First-principles data

compound & symmetry & functional & result \\
\hline
monoclinic Ba5LaPt4 & C2/m, #12 & DFT-r2SCAN & average Bader volume of Ba 39.8 Å^3; average Bader volume of La 22.9 Å^3; average Bader volume of Pt 39.4 Å^3 \\
orthorhombic argentic fluoride (AgF2) & Pbcn, #60 & r2SCAN+rVV10 & average Bader volume of Ag 14.4 Å^3; average Bader volume of F 12.2 Å^3 \\
cubic TiZn2 & Fd-3m, #227 & DFT-r2SCAN & average Bader volume of Ti 12.8 Å^3; average Bader volume of Zn 15.7 Å^3 \\
Sc12AgIn3 & P4/mmm & DFT-r2SCAN & average Bader volume of Sc 16.8 Å^3; average Bader volume of Ag 37.9 Å^3; average Bader volume of In 40.3 Å^3 \\